{"compound": "short-circuited TiN(111)/Pca2_1-Hf₀.₅Zr₀.₅O₂(001)/TiN(111) heterostructure with each electrode terminated by its Ti plane", "system": "8 cation planes thick, ordered alloy, rock-salt TiN strained to fit the film, abrupt single-domain model, polarization counted from cubic fluorite, polarized from bottom to top, with one added O atom between cation planes 5 and 6 from the bottom, one per 79 Å², neutral cell, planes counted from the interface that the polarization points away from", "method": "r2SCAN+rVV10", "remark": "not checked against measurements; the added atom left the layer that it was put in; the film became distorted at an interface", "mean cation Bader charge in cation plane 7 [e]": 2.64, "mean cation Bader charge in cation plane 8 [e]": 1.98}